## bare tetragonal SrTiO3(001), SrO-ended, ordered monolayer of the sulfonic acid C4H10O3S (R-SO3H → RSO3* + H*, R = butyl, H* on a surface anion), surface density 2.2 molecules per nm², 2 in each cell
BEEF-vdW on rev-vdW-DF2 geometries results
remark: this kind of calculation missed its lab check; such changes were mostly too negative
vacuum level shift ΔE_vac on coating, excluding band bending: 1.23 eV

## pristine (1-102) face of the α polymorph of Al2O3, ordered monolayer of the sulfonic acid C18H38O3S (R-SO3H → RSO3* + H*, R = octadecyl, H* on a surface anion), surface density 2.74 molecules per nm², 2 in each cell
BEEF-vdW on rev-vdW-DF2 geometries results
remark: this kind of calculation missed its lab check; such changes were mostly too negative
vacuum level shift ΔE_vac on coating, excluding band bending: -0.75 eV

## clean Re(0001), ordered monolayer of the phosphonic acid C10H6F17O3P (R-PO(OH)2 → RPO3H* + ½ H2, R = 1H,1H,2H,2H-perfluorodecyl), surface density 3.05 molecules per nm², 1 in each cell
BEEF-vdW on rev-vdW-DF2 geometries results
remark: this kind of calculation missed its lab check; such changes were mostly too negative
work function shift ΔΦ on coating: -0.35 eV

## bare Nb(110), ordered monolayer of the amine C8H19N (R-NH2 → RNH2*, R = octyl), 5.21 molecules per nm², 2 per cell
r2SCAN+rVV10 on rev-vdW-DF2 geometries results
remark: this kind of calculation missed its lab check; such changes were mostly too negative
work function shift ΔΦ on coating: -2.99 eV

## bare (100)-oriented TiN surface, ordered monolayer of the sulfonic acid C6H6O3S (R-SO3H → RSO3* + ½ H2, R = phenyl), surface density 4.48 molecules per nm², 2 in each cell
r2SCAN+rVV10 on rev-vdW-DF2 geometries results
remark: this kind of calculation missed its lab check; such changes were mostly too negative
work function shift ΔΦ on coating: 0.49 eV

## bare (10-10)-oriented AlN surface, ordered monolayer of the carboxylic acid C13H23F3O2 (R-COOH → RCOO* + H*, R = 12,12,12-trifluorododecyl, H* on a surface anion), surface density 3.24 molecules per nm², 1 in each cell
r2SCAN+rVV10 on rev-vdW-DF2 geometries results
remark: this kind of calculation missed its lab check; such changes were mostly too negative
vacuum level shift ΔE_vac on coating, excluding band bending: -0.65 eV

## clean Pt(111), ordered monolayer of the phosphonic acid C4H11O3P (R-PO(OH)2 → RPO3H* + ½ H2, R = butyl), surface density 4.28 molecules per nm², 2 in each cell
optB88-vdW on rev-vdW-DF2 geometries results
remark: this kind of calculation missed its lab check; such changes were mostly too negative; noisy by about 0.05 eV
work function shift ΔΦ on coating: -2.03 eV

## bare (110)-oriented NiAl surface, ordered monolayer of the thiol C18H38S (R-SH → RS* + ½ H2, R = octadecyl), surface density 3.46 molecules per nm², 2 in each cell
optB88-vdW on rev-vdW-DF2 geometries results
remark: this kind of calculation missed its lab check; such changes were mostly too negative; noisy by about 0.05 eV
work function shift ΔΦ on coating: -1.26 eV

## bare (010) facet of the β polymorph of Ga2O3, ordered monolayer of the alcohol C18H38O (R-OH → RO* + H*, R = octadecyl, H* on a surface anion), surface density 2.91 molecules per nm², 2 in each cell
optB88-vdW on rev-vdW-DF2 geometries results
remark: this kind of calculation missed its lab check; such changes were mostly too negative
vacuum level shift ΔE_vac on coating, excluding band bending: -1.41 eV

## clean Ta(110), ordered monolayer of the carboxylic acid C12H22O2 (R-COOH → RCOO* + ½ H2, R = undec-10-enyl), surface density 5.21 molecules per nm², 2 in each cell
BEEF-vdW on rev-vdW-DF2 geometries results
remark: this kind of calculation missed its lab check; such changes were mostly too negative; a carboxylate has bent over, and binds through its carbon too
work function shift ΔΦ on coating: -0.87 eV

## bare Au(111), ordered monolayer of the carboxylic acid C12H25NO2 (R-COOH → RCOO* + ½ H2, R = 11-aminoundecyl), 5.49 molecules per nm², 2 per cell
rev-vdW-DF2 results
remark: this kind of calculation missed its lab check; such changes were mostly too negative; without the herringbone reconstruction
work function shift ΔΦ on coating: -1.52 eV

## clean Ir(111), ordered monolayer of the carboxylic acid C5H10O2 (R-COOH → RCOO* + ½ H2, R = butyl), surface density 4.49 molecules per nm², 2 in each cell
r2SCAN+rVV10 on rev-vdW-DF2 geometries results
remark: this kind of calculation missed its lab check; such changes were mostly too negative
work function shift ΔΦ on coating: -2.12 eV

## clean Cu(100), ordered monolayer of the phosphonic acid C6H2F5O3P (R-PO(OH)2 → RPO3H* + ½ H2, R = pentafluorophenyl), surface density 3.16 molecules per nm², 2 in each cell
r2SCAN+rVV10 on rev-vdW-DF2 geometries results
remark: this kind of calculation missed its lab check; such changes were mostly too negative
work function shift ΔΦ on coating: -0.14 eV

## Si(110) with every atop Si site capped by one H atom, ordered monolayer of the alkene C8H8 (Si-H* + R-CH=CH2 → Si-CH2CH2R*, R = phenyl), surface density 3.19 molecules per nm², 2 in each cell
optB88-vdW on rev-vdW-DF2 geometries results
remark: this kind of calculation missed its lab check; such changes were mostly too negative
vacuum level shift ΔE_vac on coating, excluding band bending: -0.27 eV

## bare (110)-oriented RuAl surface, ordered monolayer of the thiol C2H6S (R-SH → RS* + ½ H2, R = ethyl), surface density 5.32 molecules per nm², 2 in each cell
rev-vdW-DF2 results
remark: this kind of calculation missed its lab check; r2SCAN+rVV10's magnetism here may be an artefact; such changes were mostly too negative
work function shift ΔΦ on coating: -1.38 eV

## pristine (110) surface of rutile SnO2, ordered monolayer of the sulfonic acid C6H6O3S (R-SO3H → RSO3* + H*, R = phenyl, H* on a surface anion), surface density 4.66 molecules per nm², 2 in each cell
optB88-vdW on rev-vdW-DF2 geometries results
remark: this kind of calculation missed its lab check; sensitive to the slab's thickness; such changes were mostly too negative; not every molecule is bonded to the surface
vacuum level shift ΔE_vac on coating, excluding band bending: -2.01 eV

## bare (100)-oriented MgO surface, ordered monolayer of the thiol C12H26S (R-SH → RS* + H*, R = dodecyl, H* on a surface anion), surface density 3.25 molecules per nm², 2 in each cell
BEEF-vdW on rev-vdW-DF2 geometries results
remark: this kind of calculation missed its lab check; such changes were mostly too negative; protons moved, so the layer isn't quite the equation's product
vacuum level shift ΔE_vac on coating, excluding band bending: 0.54 eV

## pristine anatase TiO2(101), ordered monolayer of the phosphonic acid C6H6F9O3P (R-PO(OH)2 → RPO3H* + H*, R = 1H,1H,2H,2H-perfluorohexyl, H* on a surface anion), surface density 3.45 molecules per nm², 2 in each cell
BEEF-vdW on rev-vdW-DF2 geometries results
remark: this kind of calculation missed its lab check; such changes were mostly too negative
vacuum level shift ΔE_vac on coating, excluding band bending: 0.54 eV

## bare (100)-oriented ZrN surface, ordered monolayer of the carboxylic acid C13H26O2 (R-COOH → RCOO* + ½ H2, R = dodecyl), surface density 3.82 molecules per nm², 2 in each cell
BEEF-vdW on rev-vdW-DF2 geometries results
remark: this kind of calculation missed its lab check; such changes were mostly too negative
work function shift ΔΦ on coating: 0.24 eV

## clean Ag(111), ordered monolayer of the alkyne C14H26 (R-C≡CH → RCC* + ½ H2, R = dodecyl), surface density 5.56 molecules per nm², 2 in each cell
BEEF-vdW on rev-vdW-DF2 geometries results
remark: this kind of calculation missed its lab check; such changes were mostly too negative
work function shift ΔΦ on coating: -1.47 eV

## fully OH-capped 4H-SiC(0001) surface, one OH per topmost Si, ordered monolayer of the silanetriol C11H24O3Si (O-H* + R-Si(OH)3 → O-Si(OH)2R* + H2O, R = undec-10-enyl), surface density 4.88 molecules per nm², 2 in each cell
BEEF-vdW on rev-vdW-DF2 geometries results
remark: this kind of calculation missed its lab check; on the hexagonally stacked one of this polytype's two terraces; such changes were mostly too negative; the silanes aren't cross-linked; the uncoated slab has two close forms, which differ in work function
vacuum level shift ΔE_vac on coating, excluding band bending: 0.26 eV

## uncoated wurtzite-phase ZnO (10-10), ordered monolayer of the sulfonic acid C18H38O3S (R-SO3H → RSO3* + H*, R = octadecyl, H* on a surface anion), surface density 3.98 molecules per nm², 2 in each cell
rev-vdW-DF2 results
remark: this kind of calculation missed its lab check; such changes were mostly too negative
vacuum level shift ΔE_vac on coating, excluding band bending: -0.12 eV

## bare WC(0001), ending in W, ordered monolayer of the carboxylic acid C11H5F17O2 (R-COOH → RCOO* + ½ H2, R = 1H,1H,2H,2H-perfluorodecyl), surface density 3.42 molecules per nm², 1 in each cell
BEEF-vdW on rev-vdW-DF2 geometries results
remark: this kind of calculation missed its lab check; such changes were mostly too negative; a carboxylate has bent over, and binds through its carbon too
work function shift ΔΦ on coating: 0.50 eV

## β-Si3N4(0001) surface with 6.0 OH/nm² and 6.0 NH/nm², ordered monolayer of the aminosilane C10H12F5NSi (O-H* + R-SiMe2(NMe2) → O-SiMe2R* + HNMe2, R = pentafluorophenyl), surface density 2 molecules per nm², 1 in each cell
rev-vdW-DF2 results
remark: this kind of calculation missed its lab check; such changes were mostly too negative
vacuum level shift ΔE_vac on coating, excluding band bending: -0.53 eV